Q: What does r2SCAN+rVV10 give for Tl3Sc2InSe6 (space group C2/m)?
A: The nearest neighbours (Sc–Se) is 2.73 Å, the nearest neighbours (In–Se) is 2.77 Å and the nearest neighbours (Tl–Se) is 3.24 Å.

Q: What does r2SCAN give for ScHfP2 (space group R-3m)?
A: The nearest neighbours (Hf–P) is 2.62 Å and the nearest neighbours (Sc–P) is 2.64 Å.

Task: estimate the r2SCAN result for tetragonal LaYMn4Ge4 (space group P4/mmm).
Answer: nearest neighbours (Ge–Ge) 2.50 Å, nearest neighbours (Mn–Ge) 2.51 Å, nearest neighbours (Y–Ge) 3.19 Å and nearest neighbours (La–Ge) 3.23 Å

Task: estimate the r2SCAN result for Sc2FeSn6 (space group Cmmm).
Answer: nearest neighbours (Fe–Sn) 2.73 Å, nearest neighbours (Sn–Sn) 2.93 Å and nearest neighbours (Sc–Sn) 3.09 Å